First-principles data

ZrO2 + 6.25 at.% La (cation basis), orthorhombic Pbca, antipolar, with 1.56% of O sites empty to balance the dopant charge, clamped to the polar phase's (001) plane at 0% biaxial strain, in its own lowest orientation, one quasi-random Zr30La2O63 cell by r²SCAN+rVV10 -> mean Bader net atomic charge on lanthanum 2.14 e, mean Bader net atomic charge on zirconium 2.68 e, mean Bader net atomic charge on oxygen -1.35 e
layer-doped Pca21 HfO2 (La cation fraction 12.5%, adjacent cation planes parallel to the ab plane filled in succession, charge compensated by vacancies on 3.12% of the O sublattice), stress-free, Hf28La4O62 cell by r²SCAN+rVV10 (remark: the polar phase is strongly distorted) -> mean Bader net atomic charge on lanthanum 2.14 e, mean Bader net atomic charge on hafnium 2.72 e, mean Bader net atomic charge on oxygen -1.37 e
polar Pca2₁ HfO2 with cation-site fractions of 6.25% La and 6.25% Ta, clamped to the polar phase's (001) plane at 0% biaxial strain, in its own lowest orientation, one quasi-random Hf28La2Ta2O64 cell by r²SCAN+rVV10 -> mean Bader net atomic charge on lanthanum 2.15 e, mean Bader net atomic charge on hafnium 2.73 e, mean Bader net atomic charge on tantalum 3.03 e, mean Bader net atomic charge on oxygen -1.36 e